First-principles data

layered hexagonal (held flat) Zn0.67Mg0.33O with Al on 12.5% of the cation sites and compensating vacancies on 6.25% of the cation sites, stress-free, one quasi-random Zn23Mg16Al6O48 cell by r2SCAN+rVV10 (remark: the same calculation in HSE06 missed its lab check) => computed band gap (counting any defect levels) 2.09 eV
vitreous InGaZnO4, reaction Zn-O + H2 → Zn-H + H-O of one molecule with one Zn-O bond, for the bond with the lowest-energy transition state found by rev-vdW-DF2 on r2SCAN+rVV10 geometries (remark: barely checked against measurements; a learned potential made the glass; probably about 0.2 eV too low, to judge by coupled cluster on molecules; the search is unsure in glasses with a metal; reducing the cations instead may be far more favourable) => activation barrier (from the molecule's lowest state beside the bond) 0.81 eV
amorphous In-Zn-O with In:Zn = 1:3, Zn atom (bonded to 4 O; 3.90 Å from the defect) (the higher in coupling of 2 such) at an O vacancy with one H 3.5 Å away (charge -1; as H on metal; the missing O was bonded to 1 In and 3 Zn; the metals nearest to the vacant site are Zn at 1.5 Å, Zn at 2.0 Å, Zn at 2.1 Å, In at 2.1 Å and In at 3.5 Å) by HSE06 on r2SCAN geometries (remark: such values missed their lab check; a learned potential made the glass; it may ionize in a larger cell; metals trap two of the electrons, and in HSE06 such forms are almost never as stable as charge +1) => quadrupole coupling C_Q of ⁶⁷Zn 20.7 MHz
α-cristobalite SiO2(101) with 4.9 single silanols per nm², loss peak (mostly the symmetric C-H stretch of CH3 bonded to N) in the infrared difference spectrum (after less before, reacting groups only, field normal to the surface, 20 cm-1 line width) of the step O-Hf(C5H5)(NMe2)(OH)* + H2O → O-Hf(C5H5)(OH)2* + HNMe2 (earlier: HfCp(NMe2)3 binds at O-H and loses NMe2 as HNMe2, then H2O replaces the grafted group's NMe2 with OH, releasing HNMe2), 1.6 nm² cell by r2SCAN+rVV10 (remark: such values missed their lab check in r2SCAN+rVV10; the product may have lower forms) => harmonic wavenumber 2947 cm-1
cubic gallium(III) arsenide, defect pair of gallium on the arsenic site and gallium on the arsenic site, charge +1, spin 1/2, about Cs symmetry, nucleus: Ga with 4 As at 2.44 to 2.45 Å, 5.72 Å from the atom with the most spin, mean of 2 alike by DD-PBE0 on HSE06 geometries (remark: the ground state is unsure) => net spin on the atom (in its Voronoi cell) 0.021 electrons
unmodified ZrN (100) surface, ordered monolayer of the thiol C8H18S (R-SH → RS* + ½ H2, R = octyl), surface density 3.18 molecules per nm², 1 in each cell by r2SCAN+rVV10 on rev-vdW-DF2 geometries (remark: this kind of calculation missed its lab check; such changes were mostly too negative) => change in work function on coating 1.01 eV
Zn segregated at the Σ9 (114)[1-10] symmetric tilt grain boundary in bcc W, W substitutional site, 2.1 Å off the boundary plane, 1 solute/0.85 nm² by r2SCAN meta-GGA (remark: this method missed its lab check) => segregation energy from a substitutional site in bulk W (negative if bound) -0.21 eV
magnesia (MgO) (No. 225), sulfur atom occupying an oxygen lattice site, charge +1, spin 1/2, about D2h symmetry, nucleus: Mg with 6 O at 2.07 to 2.18 Å, 4.73 Å from the atom with the most spin, mean of 4 alike by HSE06 hybrid DFT (remark: the isotropic part lacks core polarization) => isotropic ²⁵Mg hyperfine coupling a 0.72 MHz, axial ²⁵Mg hyperfine coupling b (A∥ = a + 2b) -0.14 MHz
hydroxyl-covered monoclinic HfO2(-111) with OH densities of 2.3 nm⁻² (terminal) and 2.3 nm⁻² (bridging), C atom (in C8H18HfO2; bonded to 3 H and C; one of 6 alike) of the adsorbed product of the step O-H* + O-Hf(OtBu)3* → (O)2Hf(OtBu)2* + tBuOH (earlier: Hf(OtBu)4 binds at O-H and loses OtBu as tBuOH), 0.76 nm⁻² coverage by r2SCAN+rVV10 (remark: the product may have lower forms) => bond length C-H 1.09 Å, bond length C-C 1.53 Å, height above the adsorbate-free surface's top heavy atom 2.8 Å
HZO (HfZrO4) (No. 7), defect pair of a tungsten atom occupying a hafnium lattice site and the hydrogen interstitial, total spin moment of 1 μB in the +2 charge state and 2 μB in the +1 charge state, with a metastable structure in the +2 charge state by DD-r2SCAN + one-dimensional multiphonon theory with HSE06 coupling (remark: the pair isn't bound at some charges; other routes probably dominate; such values missed their lab check badly, and real capture can be far faster) => direct multiphonon capture cross-section at 300 K (electron capture at charge +2) 1.1e-24 cm²
interstitial oxygen in amorphous indium gallium zinc oxide (In:Ga:Zn = 10:1:1), per-site values, averaged by HSE06 (relaxed in HSE06) + transition-state theory with r2SCAN prefactors (remark: a learned potential made the glass; not checked against measurements; it may sooner change its charge at most sites; a lower hop is often missed) => log10 of the lowest-barrier hop's rate per second (charge 0, the O-O bond passes to another pair of O, at 100 °C) -6.4, log10 of the lowest-barrier hop's rate per second (charge 0, the O-O bond passes to another pair of O, at 250 °C) -0.8, log10 of the lowest-barrier hop's rate per second (charge 0, the O-O bond passes to another pair of O, at 400 °C) 2.4
tetragonal (P42/nmc) Hf0.5Zr0.5O2 with Sc on 9.38% of the cation sites and V on 9.38% of the cation sites, stress-free, one quasi-random Hf13Zr13Sc3V3O64 cell by DFT (PBEsol) (remark: not checked against measurements) => computed band gap (counting any defect levels) 2.22 eV
Mg on Al's site near the interface of amorphous Al2O3 on amorphous InGa3Zn2O8, 0.0 Å into the amorphous InGa3Zn2O8 from interface 1, at a site bonded to 5 O by HISS (remark: one site in one model; a metastable level in HSE06; involves a charge at which the stack's own anions bond to each other; the same calculation in HSE06 missed its lab check) => transition level above valence band of amorphous InGa3Zn2O8 (+1/0) 1.75 eV
reaction Ru(chd)(CO)3* → Ru(cyclo[CH2CHCHCHCHCH])(CO)3* + H* on Al-terminated RuAl(100) precovered with 22.3 Ru per nm², 1.61 nm² cell, chd: 1,3-cyclohexadiene by r2SCAN+rVV10//rev-vdW-DF2 (remark: the same calculation in rev-vdW-DF2 missed its lab check on clean surfaces' barriers; the surface itself rearranges; may include the slab's own magnetism; the layer rearranges into a higher form than its reference, and a lower one may exist; an adsorbate's ring lies on the surface, and has nearly left its metal; it may split as it lands; the program warned about an electronic state; the search may have missed a lower arrangement of the layer; further bonds break past the saddle) => activation barrier from the adsorbed reactant 0.29 eV
2H-aluminum nitride, cobalt atom occupying an aluminum lattice site, charge state +2, free-carrier scattering neglected, defect concentration 1 × 10²⁰ cm⁻³ by PBEsol (partly with r2SCAN force constants) + T-matrix and Boltzmann transport (remark: the same calculation in r2SCAN missed its lab check on dopants that give free carriers; the defect's scattering is probably a little low; from a small supercell, whose images affect the defect strongly) => lattice thermal conductivity at 300 K (perpendicular to c) 162 W/(m K), lattice thermal conductivity at 300 K (along c) 152 W/(m K)
gaseous GeMe3(NSi2H6), name: (disilylamino)trimethylgermane by G0W0@ωB97X-D3(BJ)//ωB97X-D3(BJ) (remark: not checked against measurements) => binding energy of occupied level 15 (counted from the highest, with levels of like energy grouped) 22.2 eV, binding energy of occupied level 16 (counted from the highest, with levels of like energy grouped) 23.0 eV, binding energy of occupied level 17 (counted from the highest, with levels of like energy grouped) 25.5 eV
tetragonal rutile stannic oxide, calcium atom occupying a tin lattice site, spin state with total moment 1 μB for defect charge -1 and 0 μB for defect charge -2 by r2SCAN meta-GGA (remark: this method missed its lab check) => transition level above valence band (-1/-2) 0.50 eV, transition level below conduction band (-1/-2) 1.27 eV
NbF5 + SiHCl → Nb(SiHClF)F4 (insertion, gas phase) by CCSD(T)//ωB97X-D3(BJ) (remark: the same calculation in ωB97M-V missed its lab check on transition metals' reaction enthalpies) => reaction enthalpy at 298 K -161.2 kJ/mol
4H-SiC (P63mc) with a substitutional Cd concentration of 1.3×10²¹/cm³ (2.78% of C lattice sites), dopants: neutral and periodic, site: hexagonal, neighbors: 4 Si, lattice: undoped r2SCAN, site symmetry: 3m, SOC: off by LAK on r2SCAN geometries (remark: not checked against measurements; another form is close in energy, and other methods may prefer it) => computed mean energy of the lowest majority-spin impurity band in the gap (above the valence band edge) 1.79 eV, computed bottom of the lowest majority-spin impurity band in the gap (above the valence band edge) 1.67 eV, computed top of the lowest majority-spin impurity band in the gap (above the valence band edge) 1.85 eV, filling of the lowest majority-spin impurity band in the gap 100 %, share on Cd of the lowest majority-spin impurity band in the gap 30 %, share on Cd's neighbors of the lowest majority-spin impurity band in the gap 30 %
AlCp adsorbed on Al-terminated NiAl(100) by detailed balance with unit sticking on RPBE//rev-vdW-DF2 (remark: the same calculation in rev-vdW-DF2 missed its lab check on binding energies; an adsorbate's ring lies on the surface, and has nearly left its metal) => log10 of the desorption rate constant in s⁻¹ (200 °C) 3.5, log10 of the desorption rate constant in s⁻¹ (300 °C) 6.0, log10 of the desorption rate constant in s⁻¹ (400 °C) 7.8
ferroelectric o-phase (Pca21) Hf0.5Zr0.5O2 (001) layer between two grounded Ti-terminated TiN (111) contacts, 8 cation planes thick, ordered alloy, rock-salt TiN strained to fit the film, abrupt single-domain model, polarization counted from cubic fluorite, with Hf in place of all the outermost cations at its top interface, polarized toward the top interface by RPBE on r2SCAN+rVV10 geometries (remark: not checked against measurements) => out-of-plane electric field in the film (negative if it opposes the polarization) 0.5 MV/cm
reaction in which HO2⁻ in water oxidizes the silicon–silicon bond of the Si model cluster SiH(SiH3)2-SiH3, microsolvated by 4 additional H2O, etchant at 1 M, multistep oxidative route, not the lowest identified by PBE0-D3(BJ)/SMD//B3LYP-D4 (remark: this method missed its lab check) => Gibbs energy barrier at 25 °C (largest rise from the reactants or any minimum reached first) 52.1 kJ/mol
gaseous ZrMe, name: methylzirconium by binary-encounter-Bethe (BEB) theory on G0W0 levels//ωB97X-D3(BJ) (remark: not checked against measurements; a ground state's spin is unsure) => peak total electron-impact ionization cross section 11.0 Å², electron energy at the peak of the ionization cross section 52 eV
amorphous In-Ga-Zn oxide (In:Ga:Zn = 5:1:6), In atom (bonded to 6 O at 2.09 to 2.40 Å), defect-free, quenched sample 6 by HSE06 on r2SCAN geometries (remark: such values missed their lab check, which had only other elements; a learned potential made the glass) => quadrupole coupling C_Q of ¹¹⁵In -166 MHz